L10 platinum manganese
functional: r²SCAN
maximum on-site magnetic moment: 4.04 μ_B
magnetisation μ<sub>0M</sub>: 0.00 T
magnitude of the spin polarization at the Fermi level: 0.00 %
lowest energy among non-FM spin configurations, referenced to FM: -185 meV per magnetic atom
measured: ordered moment = 4.3 μB (for Mn, neutron diffraction)